DFT results

Compound  Space group  Method  Calculated minimum direct band gap [eV]
SnBePAs  Cc, #9  SCAN  1.194